Simulation summary

crystal & case & method & remark & net Rh growth per cycle (100 °C) [atoms/nm²] \\
\hline
thermal ALD of Rh on Rh(111) from RhF6, then B2H6 & doses: 10 Pa for 2 s then 100 Pa for 10 s, with 5 s purges & a mean-field microkinetic model on r2SCAN+rVV10//rev-vdW-DF2 (worse than guessing on published processes) & this model missed its lab check; saturation is unsure, as dense layers rebuild the surface; the slab's lower magnetic state isn't used; no growth of Rh, with solid B favoured; that may be false, as this functional puts deposition too far uphill & 0.00 \\